At the r2SCAN meta-GGA level, Ca2Rh3Sb (11-23) [R-3m] shows a surface energy of 1.30 J m⁻². According to r2SCAN meta-GGA, the (110) surface of GaAsO4 [I41md] has a surface energy of 0.82 J m⁻². According to r2SCAN meta-GGA, B2FeV2 (211) [P4/mbm] has a surface energy of 3.47 J m⁻². At the r2SCAN+rVV10 level, In2Sn (11-22) [P-3m1] (remark: perhaps lowered by a distortion) shows a surface energy of 0.39 J m⁻². At the r2SCAN meta-GGA level, the (111) surface of Ta2Ru4ZnSn [P4/mmm] shows a surface energy of 2.69 J m⁻². At the r2SCAN meta-GGA level, AlB2CrO6 (20-1) [C2/m] (remark: may be polar) shows a surface energy of 1.99 J m⁻². At the DFT (PBEsol) level, BaPdS (110) [P2_13] shows a surface energy of 0.54 J m⁻². At the r2SCAN meta-GGA level, Ca2O6ScTa (01-1) [P-1] shows a surface energy of 1.42 J m⁻². According to r2SCAN meta-GGA, Ba2NbO6Tl (210) [Fm-3m] has a surface energy of 1.04 J m⁻². According to r2SCAN meta-GGA, PdSnTm (010) [Pnma] has a surface energy of 1.21 J m⁻². At the DFT-LDA level, CdErHg2 (211) [Fm-3m] shows a surface energy of 1.10 J m⁻². According to r2SCAN+U, Cu4O5W (100) [I-4] has a surface energy of 0.48 J m⁻². According to r2SCAN meta-GGA, CaCsLaNi6P6 (001) [P4/nmm] (NSP calculation) has a surface energy of 0.36 J m⁻². According to r2SCAN meta-GGA, B4VY (11-22) [P6/mmm] has a surface energy of 2.44 J m⁻². At the r2SCAN meta-GGA level, Lu2S5Sc4Si (110) [Cmcm] shows a surface energy of 1.17 J m⁻². At the r2SCAN meta-GGA level, the (320) surface of Bi2Cu3PdO7 [P2/m] shows a surface energy of 0.72 J m⁻². At the r2SCAN+rVV10 level, the (211) surface of Au3Ge5P6 [I-43m] (remark: may be polar) shows a surface energy of 0.94 J m⁻². According to r2SCAN+rVV10, GaInSSe (10-17) [P6_3mc] (remark: may be polar) has a surface energy of 0.70 J m⁻². According to r2SCAN meta-GGA, silicon carbide (0001) [P3m1] (remark: may be polar) has a surface energy of 2.71 J m⁻². In the lab, SiC (phase not stated) shows a mean surface energy of 2.8 J/m² (ceramic). At the r2SCAN+rVV10 level, the (201) surface of Ba16CuZn3Ga4N16 [Pmmm] shows a surface energy of 0.80 J m⁻². According to r2SCAN meta-GGA, Ru4SnTiWZn (111) [P4/mmm] has a surface energy of 2.50 J m⁻². At the r2SCAN meta-GGA level, the (0001) surface of Sc3ZrTc8 [P3m1] shows a surface energy of 2.35 J m⁻². According to r2SCAN meta-GGA, the (10-12) surface of TiNb2C3 [P-3m1] has a surface energy of 1.63 J m⁻². According to r2SCAN+rVV10, InLaTe (102) [P4/nmm] has a surface energy of 0.53 J m⁻². According to r2SCAN meta-GGA, AgLaPt4 (331) [F-43m] has a surface energy of 1.58 J m⁻². At the r2SCAN meta-GGA level, Mg2O8Ti3 (10-1) [P-1] shows a surface energy of 0.98 J m⁻². According to r2SCAN meta-GGA, B3Cr (01-15) [R-3m] (NSP calculation) has a surface energy of 2.72 J m⁻². According to r2SCAN meta-GGA, the (001) surface of Be3V2O8 [P-4] has a surface energy of 1.08 J m⁻². According to r2SCAN meta-GGA, As4Br2Cl4F7K3O (1-10) [P1] has a surface energy of 0.09 J m⁻². At the r2SCAN meta-GGA level, stannite Cu2GeTe4Zn (110) shows a surface energy of 0.41 J m⁻². At the r2SCAN meta-GGA level, Ge3In3Na2 (10-12) [P6_3cm] shows a surface energy of 0.50 J m⁻². According to r2SCAN+rVV10, AcKS2 (10-14) [R-3m] has a surface energy of 0.50 J m⁻².